Calculated properties

monoclinic HfO2 (P21/c), C on O's site next to a vacancy of O, charge +1, spin 1/2, on the O site with 4 Hf at a mean 2.20 Å and the O site with 3 Hf at a mean 2.08 Å, about C1 symmetry, nucleus: Hf with 5 O at 2.04 to 2.17 Å and 1 C at 2.16 Å, 2.16 Å from the atom with the most spin | DFT-HSE06 (remark: this charge is never the stable one) | net spin on the atom (in its Voronoi cell): 0.023 electrons | net s spin on the atom (in its PAW sphere): 0.001 electrons | net p spin on the atom (in its PAW sphere): 0.002 electrons | net d spin on the atom (in its PAW sphere): 0.020 electrons
4H-silicon carbide, Si vacancy defect adjacent to an interstitial H atom, 4H polytype, charge -1, spin 1, on the hexagonal site of Si, about C3v symmetry, nucleus: Si with 4 C at 1.83 to 1.90 Å, 1.83 Å from the atom with the most spin, mean of 3 alike | DD-PBE0 on HSE06 geometries | net spin on the atom (in its Voronoi cell): 0.003 electrons
zircon-type ZrSiO₄, Si vacancy defect, charge -3, spin 1/2, about Cs symmetry, nucleus: Zr with 8 O at 2.06 to 2.27 Å, 2.06 Å from the atom with the most spin | DD-PBE0 on HSE06 geometries (remark: this charge is never the stable one) | net spin on the atom (in its Voronoi cell): -0.006 electrons
diamond cubic Si (Fd-3m), interstitial Os, charge 0, spin 1, about Td symmetry, nucleus: Si with 4 Si at 2.32 to 2.39 Å and 1 Os at 2.45 Å, 2.45 Å from the atom with the most spin, mean of 4 alike | DD-PBE0 on HSE06 geometries | net spin on the atom (in its Voronoi cell): 0.147 electrons
low quartz (silica), substitutional Sn impurity at the Si site adjacent to an O interstitial, charge +1, spin 1/2, about C1 symmetry, nucleus: Sn with 5 O at 1.88 to 2.24 Å, part of the defect, 2.2 Å from the atom with the most spin | DFT-HSE06 | net spin on the atom (in its Voronoi cell): -0.002 electrons | net s spin on the atom (in its PAW sphere): -0.001 electrons | net p spin on the atom (in its PAW sphere): -0.003 electrons | net d spin on the atom (in its PAW sphere): -0.001 electrons | net f spin on the atom (in its PAW sphere): 0.001 electrons
zincblende Si₀.₅Ge₀.₅, Si interstitial, an ordered alloy, charge -1, spin 1/2, about C1 symmetry, nucleus: Si with 4 Ge at 2.38 to 2.40 Å, 5.17 Å from the atom with the most spin, the higher in isotropic coupling's size of 2 such | DD-PBE0 on HSE06 geometries (remark: the state is in doubt; probably depends on the cell's size) | net spin on the atom (in its Voronoi cell): 0.011 electrons
α-gallium nitride, interstitial Ti atom, charge +3, spin 1/2, about Cs symmetry, nucleus: Ti with 6 N at 1.83 to 2.68 Å and 5 Ga at 2.46 to 2.58 Å, part of the defect and with the most spin | DFT-HSE06 | net spin on the atom (in its Voronoi cell): 0.841 electrons | net s spin on the atom (in its PAW sphere): 0.006 electrons | net p spin on the atom (in its PAW sphere): 0.007 electrons | net d spin on the atom (in its PAW sphere): 0.804 electrons
hafnium silicate (I4₁/amd), O vacancy defect, charge -1, spin 1/2, about Cs symmetry, nucleus: Si with 3 O at 1.69 Å, 2.91 Å from the atom with the most spin | PBEsol on HSE06 geometries (remark: this charge is never the stable one) | net spin on the atom (in its Voronoi cell): 0.102 electrons
beta-silicon nitride, substitutional O impurity at the N site adjacent to an interstitial O atom, charge 0, spin 1/2, on the N site with 3 Si at a mean 1.73 Å, about Cs symmetry, nucleus: Si with 4 N at 1.71 to 1.77 Å, 2.92 Å from the atom with the most spin, mean of 2 alike | DD-PBE0 on HSE06 geometries | net spin on the atom (in its Voronoi cell): 0.001 electrons
Si2N2O (Cmc21), C on N's site next to C on N's site, charge +1, spin 1/2, about C1 symmetry, nucleus: Si with 1 O at 1.62 Å, 2 N at 1.71 to 1.72 Å and 1 C at 1.83 Å, 1.83 Å from the atom with the most spin | r2SCAN on HSE06 geometries (remark: this charge is never the stable one) | net spin on the atom (in its Voronoi cell): 0.006 electrons
zincblende gallium arsenide, Ga vacancy defect, charge -2, spin 1/2, about C3v symmetry, nucleus: Ga with 4 As at 2.45 to 2.48 Å, 2.45 Å from the atom with the most spin, mean of 3 alike | PBEsol on HSE06 geometries (remark: sensitive to the k-mesh) | net spin on the atom (in its Voronoi cell): 0.016 electrons
rutile titanium dioxide, O vacancy defect, charge +1, spin 1/2, about Cs symmetry, nucleus: Ti with 6 O at 1.87 to 2.02 Å, 2.82 Å from the atom with the most spin | r2SCAN on HSE06 geometries (remark: the defect's images may have set the spin's place; its structure isn't quite that of the measured centre) | net spin on the atom (in its Voronoi cell): 0.144 electrons